We ran r²SCAN+U on Co$_3$O$_2$F$_4$ (P2$_1$/c) and found that its magnetic moment is 0.0 μB per atom.

We ran DFT (r2SCAN) on La2SnO2 (I4/mmm) and found that its magnetic moment is 0.0 μB per atom.

When ScP$_5$ (P2$_1$/m) is calculated with r²SCAN+rVV10, the magnetic moment is 0.0 μB per atom.

When SrPrMgRuO$_6$ (Pc) is calculated with r²SCAN+rVV10 (remark: 4f moments left out), the magnetic moment is 0.0 μB per atom.

When AgBi$_5$S$_8$ (C2/m) is calculated with hybrid DFT (HSE06), the magnetic moment is 0.0 μB per atom.

We ran r²SCAN+U on Ga1 Mg1 O4 V1 (No. 74) and found that its magnetic moment is 0.0 μB per atom.

When Mn$_2$GeI$_6$ (P$\bar{3}$1m) is calculated with r²SCAN+U+rVV10, the magnetic moment is 0.0 μB per atom.

When LaCr$_4$Al$_8$ (I4/mmm) is calculated with DFT (r2SCAN), the magnetic moment is 0.0 μB per atom.

We ran DFT (r2SCAN) on wurtzite-derived Mg$_2$SbN$_3$ and found that its magnetic moment is 0.0 μB per atom.

We ran r²SCAN+U on spinel Cu2GeO4 (I41/amd) and found that its magnetic moment is 0.0 μB per atom.

When In$_2$BiP (I$\bar{4}$2d) is calculated with r²SCAN+rVV10, the magnetic moment is 0.0 μB per atom.

We ran DFT (r2SCAN) on SiTeS (C2/m) and found that its magnetic moment is 0.0 μB per atom.